compound, system, theory, remark, IR intensity per cell with the field normal to the surface [km/mol]
clean Si(001)-(2×1) surface, "band of the symmetric Ge-H stretch of GeH3 bonded to Ge (one mode per cell) at the reacting site after the step GeH4(g) → GeH3* + H* (at neighbouring atoms of two dimers in one row (bare Si and bare Ge)), 2.4 nm² surface cell", r2SCAN+rVV10, "not checked against measurements; this method's intensities are noisy on Si and Ge, and weak ones by twofold or more; the product may have lower forms", 32
β-phase Si3N4 (0001) surface with areal densities of 6.0 NH2/nm² and 6.0 NH/nm², "band of the N-H stretch of hydrogen-bonded NH2 bonded to two Si (the lower in wavenumber of 2 such; one mode per cell) at the reacting site after the step N-H* + MoCl5 → N-MoCl4* + HCl, 1.5 nm² surface cell", PBEsol, not checked against measurements; the product may have lower forms, 17